(100) TmIrO4 surface in P21/c | PET-MAD | machine learning force field (MLFF) energy of nondissociative H2O adsorption at MLFF-relaxed geometries -1.01 eV
(110) CeAu4Zn2 surface in I4/mmm | PET-MAD | machine learning force field (MLFF) energy of nondissociative H2O adsorption at MLFF-relaxed geometries -1.03 eV
(100) HfZr3BN3 surface in Pm-3m | PET-MAD | machine learning force field (MLFF) energy of nondissociative H2O adsorption at MLFF-relaxed geometries -0.74 eV
(100) RuNbO4 surface in I41md | PET-MAD | machine learning force field (MLFF) energy of nondissociative H2O adsorption at MLFF-relaxed geometries -1.38 eV
(0001) 312 MAX phase Ti3SnC2 surface | PET-MAD | machine learning force field (MLFF) energy of nondissociative H2O adsorption at MLFF-relaxed geometries -0.95 eV
(100) cubic perovskite BaNbO3 surface in Pm-3m | PET-MAD | machine learning force field (MLFF) energy of nondissociative H2O adsorption at MLFF-relaxed geometries -1.09 eV
LiIrSn4 in I4/mcm, (001) surface | PET-MAD | machine learning force field (MLFF) energy of nondissociative H2O adsorption at MLFF-relaxed geometries -0.66 eV
D022 TaAl3 in I4/mmm, (112) surface | PET-MAD | machine learning force field (MLFF) energy of nondissociative H2O adsorption at MLFF-relaxed geometries -0.86 eV
Ti7MoN8 in Fm-3m, (100) surface | PET-MAD | machine learning force field (MLFF) energy of nondissociative H2O adsorption at MLFF-relaxed geometries -0.60 eV
(010) VAlB surface in Cmcm | PET-MAD | machine learning force field (MLFF) energy of nondissociative H2O adsorption at MLFF-relaxed geometries -0.60 eV
(001) Ca2Pd2Ag surface in Immm | PET-MAD | machine learning force field (MLFF) energy of nondissociative H2O adsorption at MLFF-relaxed geometries -0.91 eV
(111) Ni20Sn3B6 surface in Fm-3m | PET-MAD | machine learning force field (MLFF) energy of nondissociative H2O adsorption at MLFF-relaxed geometries -0.50 eV
(11-20) CdAlSbS surface in R3m | PET-MAD | machine learning force field (MLFF) energy of nondissociative H2O adsorption at MLFF-relaxed geometries -1.07 eV
(131) TiMnB3 surface in Cmcm | PET-MAD | machine learning force field (MLFF) energy of nondissociative H2O adsorption at MLFF-relaxed geometries -1.07 eV